{"formula": "LiAgAl2Se4", "sg": "I-4", "xc": "HSEsol", "remark": "without LO-TO splitting", "ω_max(Γ) [1/cm]": 376}
{"formula": "Si2GeAl", "sg": "Cm, no. 8", "xc": "LAK", "calculated energy gap [eV]": 0.0}